Crystal, System, Theory, Remark, "Log10 of the equilibrium fractional coverage by the intact molecule, ignoring reactions (250 °C)"
a-SiO2 (4.1 OH/nm²), "H2 adsorbed on a full inhibitor layer of methanesulfonic acid (bound by MeSO3H + OH* → CH3SO3* + H2O; 3.4 per nm²), 1.45 nm² surface unit cell, gas-phase pressure of 10 Pa", transition-state theory on r2SCAN+rVV10, this method missed its lab check on layers' densities and losses; one patch of a glass that a learned potential made; the slab has a lower form, -7.6